## antipolar orthorhombic (Pbca) Hf0.5Zr0.5O2 with Mo on 12.5% of the cation sites and compensating vacancies on 6.25% of the cation sites, stress-free, one quasi-random Zr14Hf12Mo4O64 cell
r²SCAN+rVV10 results
ECN of Mo: 5.6
mean interatomic distance from Mo to its bonded neighbors: 1.937 angstrom
ECN of Hf: 6.6
mean interatomic distance from Hf to its bonded neighbors: 2.123 angstrom
ECN of Zr: 6.6
mean interatomic distance from Zr to its bonded neighbors: 2.137 angstrom